When Ta4MoC5 [R-3m] is calculated with PET-OMat-S (machine-learned potential), the elastic stiffness constant C44 is 217.7 GPa, the Voigt-Reuss-Hill Poisson ratio ν_VRH is 0.268, the polycrystalline P-wave velocity is 6.467 km/s, the polycrystalline transverse sound velocity is 3.643 km/s and the elastic Debye temperature θ_D is 541.5 K.
We ran PET-OMAD-S (machine-learned potential) on CGaGeTa [No. 160] and found that its elastic stiffness constant C44 is 10.36 GPa.
When BiCsH₆Mg [No. 156] is calculated with r2SCAN (remark: doubtful: the cell is unstable against strain in DFT), the elastic stiffness constant C44 is 4.21 GPa, the Voigt-Reuss-Hill Poisson ratio ν_VRH is 0.345, the polycrystalline P-wave velocity is 1.938 km/s, the polycrystalline transverse sound velocity is 0.943 km/s and the elastic Debye temperature θ_D is 116.3 K.
When HgZnSe2 [P63mc] is calculated with Stillinger-Weber (force field), the elastic stiffness constant C44 is 17.46 GPa, the Voigt-Reuss-Hill Poisson ratio ν_VRH is 0.331, the polycrystalline P-wave velocity is 3.572 km/s, the polycrystalline transverse sound velocity is 1.795 km/s and the elastic Debye temperature θ_D is 204.2 K.
When Al₅NP₄ [No. 160] is calculated with MACE-MPA-0 (machine-learned potential), the elastic stiffness constant C44 is 38.32 GPa, the Voigt-Reuss-Hill Poisson ratio ν_VRH is 0.327, the calculated Vickers hardness (empirical relation) is 5.995 GPa, the polycrystalline P-wave velocity is 7.967 km/s, the polycrystalline transverse sound velocity is 4.043 km/s and the elastic Debye temperature θ_D is 508.7 K.
We ran PET-MAD-S 1.6 (machine-learned potential) on Al4P3As [R3m] and found that its elastic stiffness constant C44 is 40.08 GPa, its Voigt-Reuss-Hill Poisson ratio ν_VRH is 0.252, its calculated Vickers hardness (empirical relation) is 6.837 GPa, its polycrystalline P-wave velocity is 7.099 km/s, its polycrystalline transverse sound velocity is 4.085 km/s and its elastic Debye temperature θ_D is 488.8 K.
We ran MACE-MPA-0 (machine-learned potential) on AlO₃Sc [No. 160] and found that its elastic stiffness constant C44 is 121.8 GPa, its Voigt-Reuss-Hill Poisson ratio ν_VRH is 0.285, its polycrystalline P-wave velocity is 9.251 km/s, its polycrystalline transverse sound velocity is 5.071 km/s and its elastic Debye temperature θ_D is 766.0 K. Measurements on AlO3Sc (perovskite, Pnma) find a longitudinal speed of sound of 10.08 km/s (isotropic aggregate value) and a transverse speed of sound of 5.72 km/s (isotropic aggregate value).
When MnO₆Sr₂Zr [No. 123] is calculated with PBE (remark: not the ground state), the elastic stiffness constant C44 is 89.07 GPa and the largest on-site spin moment is 2.385 μ_B.
When AlAs₃GaIn [No. 156] (in the InGaAlSb₃ lattice) is calculated with PBEsol (remark: doubtful), the elastic stiffness constant C44 is 23.42 GPa, the Voigt-Reuss-Hill Poisson ratio ν_VRH is 0.031, the polycrystalline P-wave velocity is 3.563 km/s, the polycrystalline transverse sound velocity is 2.478 km/s and the elastic Debye temperature θ_D is 255.8 K.
We ran PBE on LaZn [No. 221] (in the YZn lattice) and found that its elastic stiffness constant C44 is 52.14 GPa, its direction-averaged Drude plasma frequency is 5.682 eV, its mean ρ_0 × λ over crystal directions is 9.387 10⁻¹⁶ Ω m², its Voigt-Reuss-Hill Poisson ratio ν_VRH is 0.338, its polycrystalline P-wave velocity is 4.051 km/s and its polycrystalline transverse sound velocity is 2.005 km/s.
When ZrMoN2 [R-3m] is calculated with PET-OMAD-S (machine-learned potential), the elastic stiffness constant C44 is 201.5 GPa.
We ran SevenNet-l3i5 (machine-learned potential) on AlCo₂Ta [No. 123] (remark: doubtful: it relaxed to a cell whose proportions differ from the given one's by over 8%) and found that its elastic stiffness constant C44 is 79.99 GPa, its Voigt-Reuss-Hill Poisson ratio ν_VRH is 0.390, its polycrystalline P-wave velocity is 5.383 km/s, its polycrystalline transverse sound velocity is 2.285 km/s and its elastic Debye temperature θ_D is 327.0 K.
We ran SevenNet-l3i5 (machine-learned potential) on ordered W₀.₅Mo₀.₅O₃ [No. 123] and found that its elastic stiffness constant C44 is 57.14 GPa.
We ran SevenNet-l3i5 (machine-learned potential) on CoNiSi₂W₂ [No. 166] and found that its elastic stiffness constant C44 is 57.76 GPa, its Voigt-Reuss-Hill Poisson ratio ν_VRH is 0.412, its polycrystalline P-wave velocity is 4.479 km/s, its polycrystalline transverse sound velocity is 1.735 km/s and its elastic Debye temperature θ_D is 239.4 K.
We ran optB88-vdW on beta-Hg (remark: doubtful: it relaxed to a cell whose proportions differ from the given one's by over 8%) and found that its elastic stiffness constant C44 is 5.70 GPa, its Voigt-Reuss-Hill Poisson ratio ν_VRH is 0.396, its polycrystalline P-wave velocity is 1.261 km/s, its polycrystalline transverse sound velocity is 0.523 km/s and its elastic Debye temperature θ_D is 57.29 K. Experimentally, Hg (I4/mmm) has a Debye temperature of 93 K (β (tetragonal)). Experimentally, Hg (solid, R-3m) has a Poisson's ratio of 0.364 (83 K) and a longitudinal speed of sound of 1.7 km/s (solid, probably near melting point).
When Pd [Fm-3m] is calculated with revPBE, the elastic stiffness constant C44 is 63.67 GPa. Experimentally, it has a C44 of 72 GPa (fcc, 300 K).
We ran PBE on LuPd₃ [No. 221] and found that its elastic stiffness constant C44 is 77.27 GPa, its Voigt-Reuss-Hill Poisson ratio ν_VRH is 0.310, its polycrystalline P-wave velocity is 4.221 km/s, its polycrystalline transverse sound velocity is 2.214 km/s and its elastic Debye temperature θ_D is 285.9 K.
We ran PET-OMat-S (machine-learned potential) on AuCuSn₂ [No. 164] and found that its elastic stiffness constant C44 is 27.04 GPa, its Voigt-Reuss-Hill Poisson ratio ν_VRH is 0.352, its polycrystalline P-wave velocity is 3.242 km/s, its polycrystalline transverse sound velocity is 1.550 km/s and its elastic Debye temperature θ_D is 186.3 K.
We ran MACE-MPA-0 (machine-learned potential) on AgNiPt₂ [No. 123] and found that its elastic stiffness constant C44 is 72.46 GPa, its Voigt-Reuss-Hill Poisson ratio ν_VRH is 0.343, its polycrystalline P-wave velocity is 4.058 km/s, its polycrystalline transverse sound velocity is 1.986 km/s and its elastic Debye temperature θ_D is 269.5 K.
We ran SevenNet-0 (machine-learned potential) on GeMn₆Pb [No. 187] and found that its elastic stiffness constant C44 is 24.27 GPa.
We ran PET-MAD-S 1.6 (machine-learned potential) on Al₂In₃N₆Sc [No. 157] and found that its elastic stiffness constant C44 is 65.38 GPa, its Voigt-Reuss-Hill Poisson ratio ν_VRH is 0.309, its polycrystalline P-wave velocity is 6.911 km/s, its polycrystalline transverse sound velocity is 3.636 km/s and its elastic Debye temperature θ_D is 508.2 K.
When LiMg₂Pt [No. 225] is calculated with PBEsol, the elastic stiffness constant C44 is 58.40 GPa, the Voigt-Reuss-Hill Poisson ratio ν_VRH is 0.289, the polycrystalline P-wave velocity is 4.419 km/s, the polycrystalline transverse sound velocity is 2.406 km/s and the elastic Debye temperature θ_D is 316.3 K.
We ran PET-OMAD-S (machine-learned potential) on Al₂B₃InN₆ [No. 156] and found that its elastic stiffness constant C44 is 104.8 GPa.
When AgCl₂Cu [No. 123] is calculated with PET-MAD-S 1.6 (machine-learned potential), the elastic stiffness constant C44 is 3.56 GPa, the Voigt-Reuss-Hill Poisson ratio ν_VRH is 0.451, the polycrystalline P-wave velocity is 3.388 km/s, the polycrystalline transverse sound velocity is 1.014 km/s and the elastic Debye temperature θ_D is 128.7 K.
We ran SevenNet-l3i5 (machine-learned potential) on C₂TaV [No. 123] and found that its elastic stiffness constant C44 is 105.3 GPa.
When rocksalt BiSc is calculated with PBE, the elastic stiffness constant C44 is 20.70 GPa.
We ran SevenNet-l3i5 (machine-learned potential) on CaO₂Zn [No. 115] and found that its elastic stiffness constant C44 is 31.64 GPa, its Voigt-Reuss-Hill Poisson ratio ν_VRH is 0.384, its polycrystalline P-wave velocity is 5.789 km/s, its polycrystalline transverse sound velocity is 2.512 km/s and its elastic Debye temperature θ_D is 342.8 K.
When CNRuTa [No. 156] is calculated with PET-OMat-S (machine-learned potential), the elastic stiffness constant C44 is 24.91 GPa, the Voigt-Reuss-Hill Poisson ratio ν_VRH is 0.407, the polycrystalline P-wave velocity is 5.084 km/s, the polycrystalline transverse sound velocity is 2.009 km/s and the elastic Debye temperature θ_D is 307.1 K.
We ran PET-OMat-S (machine-learned potential) on beta1-NiZn [P4/mmm] and found that its elastic stiffness constant C44 is 105.7 GPa, its Voigt-Reuss-Hill Poisson ratio ν_VRH is 0.321, its polycrystalline P-wave velocity is 5.175 km/s, its polycrystalline transverse sound velocity is 2.658 km/s and its elastic Debye temperature θ_D is 387.0 K.
When MoN₆Ta₅ [No. 162] is calculated with SevenNet-l3i5 (machine-learned potential), the elastic stiffness constant C44 is 132.0 GPa.
When ordered In₀.₅Ga₀.₃₇₅Al₀.₁₂₅N [No. 81] is calculated with GFN1-xTB (tight binding), the elastic stiffness constant C44 is 49.06 GPa.
We ran PET-OMAD-S (machine-learned potential) on Ge4TeSe3 [R3m] and found that its elastic stiffness constant C44 is 34.74 GPa, its Voigt-Reuss-Hill Poisson ratio ν_VRH is 0.245, its polycrystalline P-wave velocity is 3.451 km/s, its polycrystalline transverse sound velocity is 2.007 km/s and its elastic Debye temperature θ_D is 231.4 K.